r2SCAN+D4 run on α-quartz SiO2 (space group P3221), +1.2% biaxial strain in the (0001) plane (remark: doubtful) finished: hole effective mass (harmonic mean over directions) = 3.161 mₑ
PBE+D3(BJ) run on ordered AlAs₀.₂₅Sb₀.₇₅ (space group I4̄2m), +2.4% biaxial strain in the (001) plane, other dimensions held finished: hole effective mass (harmonic mean over directions) = 0.158 mₑ